compound; case; functional; remark; common logarithm of the fraction of sites occupied by the intact molecule at equilibrium at 400 °C, disregarding reactions
amorphous SiO₂ with 4.1×10¹⁴ OH/cm²; "MoOCl4 adsorbed on a full inhibitor layer of trimethoxy(propyl)silane (bound by Si(nPr)(OMe)3 + H* → SiC5H13O2* + CH4O; 2.8 per nm²), 1.45 nm² cell, gas at 10 Pa"; transition-state theory on HSE06-D3(BJ)//r2SCAN+rVV10; "not checked against measurements; one patch of a glass that a learned potential made; the slab has a lower form; with estimated vibrations"; -9.0